Calculated properties

oxygen vacancy close to the interface between amorphous Al2O3 and (-201) β-Ga2O3, 5.0 Å into the a-Al2O3 from interface 1 by TASK (remark: one site in one model; one charge is only metastable; a lower structure may be missing; the same calculation in HSE06 missed its lab check) => (+2/+1) charge-state transition level above the valence-band edge of β-Ga2O3 4.81 eV, (+2/0) charge-state transition level above the valence-band edge of β-Ga2O3 4.26 eV
an O vacancy near the interface of amorphous SiO2 on β-Ga2O3(010), 4.3 Å into the amorphous SiO2 from interface 1, at a site bonded to 2 Si by r²SCAN (remark: one site in one model; a metastable level in HSE06; the same calculation in HSE06 missed its lab check) => (+1/0) charge-state transition level above the valence-band edge of β-Ga2O3 0.53 eV